We ran rev-vdW-DF2 on CH<sub>3</sub>NCNCH<sub>3</sub>* → CH<sub>3</sub>NCNCH<sub>2</sub>* + H* on the Si-terminated CoSi<sub>2</sub>(111) surface and found that its C-H distance in the transition state (breaking bond) is 1.54 Å, its magnitude of the transition state's imaginary frequency (rigid slab) is 893 cm-1, its net Bader charge on the adsorbate in the transition state is -0.92 e and its zero-point correction to the forward barrier is -0.22 eV.